DFT results

2H-CuAlO2 in P63/mmc, hexagonal, Te at the Al position, 1/8 substitution
functional: HSE06 hybrid DFT
computed widest gap near the Fermi level: 1.979 eV
computed gap between filled and empty levels: 0.000 eV

Ba6GaSb2 in P31m, trigonal, neutral interstitial Ga, 27 atoms/cell
functional: r2SCAN meta-GGA
largest shift of a host atom: 1.233 Å

Y5InSe4 in I4/m, tetragonal
functional: DFT (PBEsol)
energy of formation: -1.6 eV/atom

cubic double perovskite Sr2AlTaO6
functional: HSE06 hybrid DFT
computed widest gap near the Fermi level: 5.180 eV
computed gap between filled and empty levels: 5.180 eV